LaYScGaC [Pmm2, orthorhombic], superlattice with 2/2 periodicity by OFR2 (remark: doubtful: it includes the strain energy of another functional's geometry) -> formation enthalpy -0.53 eV atom⁻¹
BaPt2Ag2Au [Cccm] by PET-OMAD-S (machine-learned potential) -> formation enthalpy -0.28 eV atom⁻¹
Ta2NiRh [Pmm2, orthorhombic], superlattice with 3/3 periodicity by DFT-LDA (remark: doubtful: it includes the strain energy of another functional's geometry) -> formation enthalpy -0.28 eV atom⁻¹
Ta2Zr2In2AlGa [P4mm], 2 + 2 superlattice by PET-OMAD-S (machine-learned potential) -> formation enthalpy -0.23 eV atom⁻¹
HfZrNi2Au2Al2 [P3m1, trigonal], superlattice with 3/3 periodicity by GGA-PBEsol -> formation enthalpy -0.63 eV atom⁻¹
Al2SbAs [P-6m2, hexagonal], superlattice with 3/3 periodicity by GGA-PBEsol -> formation enthalpy -0.11 eV atom⁻¹
CV2 [P-3m1, trigonal] by GGA-PBEsol -> formation enthalpy -0.50 eV atom⁻¹; vs measured: CV2 (phase not stated): formation enthalpy -147.28 kJ/mol (298 K)
MgCd2Ga [Cmcm, orthorhombic] by SG4 (remark: doubtful: it includes the strain energy of another functional's geometry) -> formation enthalpy -0.05 eV atom⁻¹
Ag2CuNiIn4 [P-6m2, hexagonal], superlattice with 2/2 periodicity by MACE-MPA-0 (machine-learned potential) -> formation enthalpy 0.07 eV atom⁻¹
HfRhPdAg [Pmmm, orthorhombic] by r²SCAN -> formation enthalpy -0.63 eV atom⁻¹
SnGeTe2, sheet by GGA-PBEsol (remark: doubtful: it includes the strain energy of another functional's geometry) -> formation enthalpy -0.04 eV atom⁻¹
U2AsPS2 [P4/nmm], 2 + 2 superlattice by DFT-LDA (remark: doubtful: it includes the strain energy of another functional's geometry) -> formation enthalpy -1.18 eV atom⁻¹
TaMoRh2 [P4/mmm, tetragonal], superlattice with 2/2 periodicity by GGA-PBEsol -> formation enthalpy -0.32 eV atom⁻¹
rock-salt AgBr [Fm-3m, cubic] by GGA-PBEsol -> formation enthalpy -0.38 eV atom⁻¹; vs measured: formation enthalpy -100.4 kJ/mol, or -0.5203 eV/atom (298.15 K)
RuCoCuGa [P4mm] by DFT-LDA (remark: doubtful: it includes the strain energy of another functional's geometry) -> formation enthalpy 0.06 eV atom⁻¹
WMoRuRh [P4/mmm, tetragonal], superlattice with 4/4 periodicity by DFT-LDA (remark: doubtful: it includes the strain energy of another functional's geometry) -> formation enthalpy -0.06 eV atom⁻¹